Computed values

Formula, Symmetry, Case, Theory, Remark, Ionization potential [eV], lab value
copper(II) metasilicate, Pmma, "2D slab, 2-layer stack", PBE+D3(BJ), not the ground state, 5.99, -
MoSeTe, R3m, "sheet, 2 layers", DFT (LDA), doubtful, 4.41, -
MgTe₃, P4̄2₁m, "(100) surface, 3.9 Å slab", DFT-HSE06, -, 5.36, -
CdCl2, R-3m, "sheet, 5 layers", HSE06@PBE, -, 8.88, -
ordered In₀.₅Ga₀.₅Te, P6₃mc, "2D slab, 3-layer stack", PBE+D3(BJ), doubtful, 4.66, -
HfS₃SeZr, -, 2D slab, DFT-PBE, -, 6.00, -
AlBN₂, Pmc2₁, "(010) surface, 20.1 Å slab", DFT-PBE, -, 5.22, -
GaIn₂Sb₃Se₆Te₃, -, 2D slab, DFT-PBEsol, doubtful, 4.63, -
NaCl-type silver(I) chloride, -, "(110) surface, 15.4 Å slab", PW91, -, 5.57, AgCl (Fm-3m): ionisation energy = 6 eV (photoemission threshold)
Ca₂N₂Zn, I4/mmm, "(110) surface, 10.0 Å slab", DFT (LDA), -, 3.86, -
B2AsSb, P3m1, "(11-20) surface, 7.1 Å film", HSEsol, -, 5.43, -
Cd4HgTe5, R3m, "(11-20) surface, 9.2 Å film", DFT-PBEsol, -, 5.19, -